First-principles data

Rh4Sr2Sb3As (P-4m2, tetragonal) was studied in r2SCAN meta-GGA, where its ρλ along the worst axis equals 65.5 ×10⁻¹⁶ Ω m².
Within r2SCAN meta-GGA, PtIrMoNb (Pmmm, orthorhombic) is found to have a calculated band gap in the presence of spin-orbit coupling of 0.00 eV.
Ca2AgIn3 (Pmm2) was studied in r2SCAN meta-GGA, where its 11 component of the elastic stiffness tensor in Voigt notation equals 53.9 GPa, its 12 component of the elastic stiffness tensor in Voigt notation equals 23.7 GPa, its 13 component of the elastic stiffness tensor in Voigt notation equals 18.6 GPa, its 22 component of the elastic stiffness tensor in Voigt notation equals 109 GPa, its 23 component of the elastic stiffness tensor in Voigt notation equals 39.0 GPa and its 33 component of the elastic stiffness tensor in Voigt notation equals 116 GPa.
marcasite-type nickel diselenide (Pnnm, orthorhombic) was studied in r2SCAN meta-GGA, where its average partial charge on nickel by Bader partitioning equals 0.62 e and its average partial charge on selenium by Bader partitioning equals -0.31 e.
CdTlRbSe2 (C2/m, monoclinic) was studied in r2SCAN+rVV10, where its number of 4p electrons per rubidium atom in filled states equals 6.0, its normalized first moment of the occupied Rb 4p projected density of states about the VBM equals -10.93 eV, its number of 6s electrons per thallium atom in filled states equals 1.8, its normalized first moment of the occupied Tl 6s projected density of states about the VBM equals -4.76 eV, its number of 6p electrons per thallium atom in filled states equals 1.2 and its number of 4d electrons per cadmium atom in filled states equals 10.
Within r2SCAN meta-GGA, Rh6Y2SiB (Fm-3m, cubic) is found to have a DOS(EF) of 0.72 per eV per atom.
Ni5Cr(PO4)6 (R3) was studied in r2SCAN+U shifted to the HSE06 gap, where its no(589 nm) equals 0.99 and its refractive index for 589 nm light polarised parallel to the c-axis equals 1.00.
AgCuAsS4 (I-4) was studied in r2SCAN meta-GGA, where its calculated Eg equals 0.00 eV.
HgCu2SrBa3Tl2O10 (I4mm, tetragonal) was studied in r2SCAN meta-GGA, where its net magnetic moment μ equals 0.00 μB/atom.
Within r2SCAN meta-GGA, LaMg4Ag2 (P42/mnm) is found to have a 11 component of the elastic stiffness tensor in Voigt notation of 69.1 GPa, a 12 component of the elastic stiffness tensor in Voigt notation of 41.2 GPa, a 13 component of the elastic stiffness tensor in Voigt notation of 41.2 GPa, a 33 component of the elastic stiffness tensor in Voigt notation of 85.6 GPa, a 44 component of the elastic stiffness tensor in Voigt notation of 32.3 GPa and a 66 component of the elastic stiffness tensor in Voigt notation of 18.5 GPa.
Sn3Sr (P4mm, tetragonal) was studied in r2SCAN meta-GGA, where its width of the photon-energy range with hyperbolic dispersion equals 0.00 eV and its average imaginary part of the interband relative permittivity (800–2500 nm) equals 58.
IrNi14Ge (Amm2, orthorhombic) was studied in r2SCAN meta-GGA, where its nearest-neighbour spacing d(Ni–Ni) equals 2.45 Å and its shortest Ir–Ge distance equals 2.48 Å.